| Crystal | Case | Functional | Remark | Result |
|---|---|---|---|---|
| 2D PbTe (monolayer, SnS prototype) | polar input structure, geometry optimized | r2SCAN meta-GGA | not checked against measurements; it has no polar well | energy of the valence band top measured from the vacuum level above -4.693 eV; CB edge position vs. top vacuum level -3.145 eV |
| α-In2Se3-like monolayer Al2Te3 | initialized polar with the tetrahedrally coordinated metal underneath the octahedrally coordinated one, then relaxed | PBEsol with spin-orbit coupling | not checked against measurements | E_VBM(Γ) − E_vac (top side) -5.472 eV; conduction-band minimum E_CBM at fractional position 0.91 along Γ→M, with the vacuum level above set to zero -4.706 eV |
| a bilayer of GaSe-type In2SSe (S-In-In-Se from the bottom) on InSe in AbbA BaaB stacking | sites lettered from the bottom, anions in capitals, strained to a common lattice | optB86b-vdW | not checked against measurements | energy of the valence band top measured from the vacuum level above -5.826 eV; CB edge position vs. top vacuum level -4.729 eV |
| a bilayer of MoSiGeN4 (N-Ge-N-Mo-N-Si-N from the bottom) on MoSiGeN4 (N-Si-N-Mo-N-Ge-N from the bottom) in AbBcBbA CbBaBbC stacking | sites lettered from the bottom, anions in capitals | rev-vdW-DF2 with spin-orbit coupling | not checked against measurements | E_VBM(Γ) − E_vac (top side) -5.313 eV; fraction of the VBM state localized on layer 1 from the bottom 50 %; fraction of the VBM state localized on layer 2 from the bottom 50 %; CB edge position (K point) vs. top vacuum level -4.065 eV; fraction of the CBM probability density in layer 1 from the bottom 50 %; fraction of the CBM probability density in layer 2 from the bottom 50 % |
| a bilayer of α-In2Se3-type In2S3 (fourfold side down) on α-In2Se3-type In2S3 (fourfold side up) in AcBbA BcCaB stacking | at +4% biaxial strain, sites lettered from the bottom, anions in capitals | HSE06 on r²SCAN+rVV10 geometries | not checked against measurements | valence-band maximum (VBM) at K vs. vacuum above the slab -7.748 eV; fraction of the VBM state localized on layer 1 from the bottom 100 %; fraction of the VBM state localized on layer 2 from the bottom 0.00 %; E_C(Γ) − E_vac,top -6.193 eV; fraction of the CBM probability density in layer 1 from the bottom 43 %; fraction of the CBM probability density in layer 2 from the bottom 57 % |
| single-layer NbOI2-type TaOBrI with Br up and I down | polar input structure, geometry optimized | HSE06 on r²SCAN+rVV10 geometries | not checked against measurements; it has no polar well | valence band maximum relative to the vacuum above (at X) -6.154 eV; CB edge position (Y point) vs. top vacuum level -4.344 eV |
| anti-aligned MgBr2-on-HfSe2 bilayer in the AbC BaC registry | stacking sequence read from the bottom up, capital letters denote anions, lattice-matched by strain | optB86b-vdW | not checked against measurements | energy of the valence band top measured from the vacuum level above -5.625 eV; CB edge position vs. top vacuum level -5.025 eV |
| ZrSSe-on-SnSe2 bilayer, AbC AbC stacked, with the ZrSSe layer ordered Se-Zr-S upward | stacking sequence read from the bottom up, capital letters denote anions, lattice-matched by strain | DFT-LDA | not checked against measurements | energy of the valence band top measured from the vacuum level above -5.872 eV; CB edge position vs. top vacuum level -5.428 eV |